First-principles data

Ti8Si2C3N (Cm), +4.5% shear strain between [001] and [010] | r2SCAN+rVV10 | density of states within about 0.4 eV of the Fermi level: 0.438 states/eV per atom | energy relative to the unstrained cell: 12.22 meV/atom | shear stress: 6.983 GPa
W2CoRh (P1), P1 order with 50% unlike pairs | PBEsol | density of states within about 0.4 eV of the Fermi level: 0.819 states/eV per atom
tetragonal Ni12AlSi3 (No. 123), +3% axial strain in the [001] direction | HSE06 | density of states within about 0.4 eV of the Fermi level: 0.518 states/eV per atom | energy relative to the unstrained cell: 4.450 meV/atom | uniaxial stress, positive in tension: 5.107 GPa
Ir2NiCuAl2 (P4mm), -3.6% uniaxial strain along [110], other dimensions held | LDA | density of states within about 0.4 eV of the Fermi level: 0.526 states/eV per atom
trigonal NbMo3SSe7 (No. 156) | HSE06 | density of states within about 0.4 eV of the Fermi level: 0.177 states/eV per atom
tetragonal Sc2NiIn8 (No. 123) | HSE06 | density of states within about 0.4 eV of the Fermi level: 0.343 states/eV per atom
orthorhombic MnFe8Ni3 (No. 47) | LDA | density of states within about 0.4 eV of the Fermi level: 1.321 states/eV per atom | spin polarisation near the Fermi level: -22.85 % | largest spin moment on one atom: 2.661 μB
monoclinic chromium disulfide (No. 12), at the lattice parameters of TiS2 | rev-vdW-DF2 | density of states within about 0.4 eV of the Fermi level: 0.716 states/eV per atom | spin polarisation near the Fermi level: 81.57 % | largest spin moment on one atom: 2.356 μB
Co6PtGe4 (P3m1), +1.5% biaxial strain in the (0001) plane | LDA | density of states within about 0.4 eV of the Fermi level: 1.169 states/eV per atom | spin polarisation near the Fermi level: -31.20 % | largest spin moment on one atom: 1.242 μB
Ta4V3CrFe4 (P2/m) | r2SCAN | density of states within about 0.4 eV of the Fermi level: 1.102 states/eV per atom | shear modulus (Hill average): 91.43 GPa | Young's modulus (Hill average): 244.6 GPa | Poisson's ratio (Hill average): 0.338 | longitudinal speed of sound in a polycrystal: 5.615 km/s | transverse speed of sound in a polycrystal: 2.779 km/s
trigonal Mo2CrRuN4 (No. 156), P3m1 ordering, 9% unlike pairs | HSE12s | density of states within about 0.4 eV of the Fermi level: 0.505 states/eV per atom
Pd4In3Sn3 (P2/c) | r2SCAN | density of states within about 0.4 eV of the Fermi level: 0.350 states/eV per atom
monoclinic La6As3PSe2 (No. 12) | BEEF-vdW | density of states within about 0.4 eV of the Fermi level: 0.392 states/eV per atom
Ti5CrMn6 (Immm) | LDA | density of states within about 0.4 eV of the Fermi level: 0.958 states/eV per atom
orthorhombic Ti5MoFe6 (No. 71), +3.6% axial strain in the [100] direction | MVS (remark: doubtful) | density of states within about 0.4 eV of the Fermi level: 0.781 states/eV per atom | spin polarisation near the Fermi level: 10.57 % | largest spin moment on one atom: 2.025 μB
monoclinic Ni2Ge2TeSe (No. 4) | r2SCAN | density of states within about 0.4 eV of the Fermi level: 0.292 states/eV per atom
hexagonal Pd5AuSn3 (No. 193), at 2.5 GPa | vdW-DF2 | density of states within about 0.4 eV of the Fermi level: 0.460 states/eV per atom
cubic MgZrIrCo (No. 216) | TASK | density of states within about 0.4 eV of the Fermi level: 0.389 states/eV per atom
trigonal Al3B3N4P2 (No. 156) | r2SCAN+rVV10 | density of states within about 0.4 eV of the Fermi level: 0.090 states/eV per atom
tetragonal Ti8Co7Ir (No. 139), at 12 GPa | PBEsol | density of states within about 0.4 eV of the Fermi level: 1.109 states/eV per atom | spin polarisation near the Fermi level: 7.69 % | largest spin moment on one atom: 0.923 μB
trigonal Al9Ga3N2 (No. 164) | PBEsol | density of states within about 0.4 eV of the Fermi level: 0.341 states/eV per atom
tetragonal Pt2Si3 (No. 116) | r2SCAN | density of states within about 0.4 eV of the Fermi level: 0.346 states/eV per atom
orthorhombic Mg2Hf2SbAs (No. 63), biaxial ε∥ = +1%, (001) plane | optB88-vdW | density of states within about 0.4 eV of the Fermi level: 0.426 states/eV per atom
trigonal Mo2Pt2Se5Te3 (No. 156) | HSE06 (remark: doubtful: the average over energy may be far from the value at the Fermi level itself, and can even change the other way) | density of states within about 0.4 eV of the Fermi level: 0.288 states/eV per atom
monoclinic Ti2ZrMoS8 (No. 10) | TM | density of states within about 0.4 eV of the Fermi level: 0.361 states/eV per atom | spin polarisation near the Fermi level: 16.79 % | largest spin moment on one atom: 0.952 μB
monoclinic Ga2Al4N5As (No. 8) | r2SCAN+D3(BJ) | density of states within about 0.4 eV of the Fermi level: 0.031 states/eV per atom
monoclinic Ge5Si5C2 (No. 8), +1.6% axial strain in the [010] direction | r2SCAN | density of states within about 0.4 eV of the Fermi level: 0.102 states/eV per atom | energy relative to the unstrained cell: 2.015 meV/atom | uniaxial stress, positive in tension: 2.423 GPa
cubic ReW3O12 (No. 229), at the lattice parameters of U3ReO12 | PBEsol+U | density of states within about 0.4 eV of the Fermi level: 0.163 states/eV per atom
monoclinic In4Pd6SnPb (No. 12), biaxial ε∥ = +1%, (100) plane | PBEsol | density of states within about 0.4 eV of the Fermi level: 0.322 states/eV per atom | energy relative to the unstrained cell: 1.788 meV/atom | mean in-plane stress, positive in tension: 1.603 GPa
tetragonal Mg2Mo4NiRh5 (No. 139) | PBEsol | density of states within about 0.4 eV of the Fermi level: 0.670 states/eV per atom
orthorhombic La2BiTe (No. 59) | r2SCAN | density of states within about 0.4 eV of the Fermi level: 0.522 states/eV per atom | energy relative to the I41/amd order: 4.020 meV/atom
orthorhombic KLa2MnO5 (No. 71), magnetic configuration: parallel | LDA | density of states within about 0.4 eV of the Fermi level: 0.341 states/eV per atom | spin polarisation near the Fermi level: -68.55 % | largest spin moment on one atom: 2.097 μB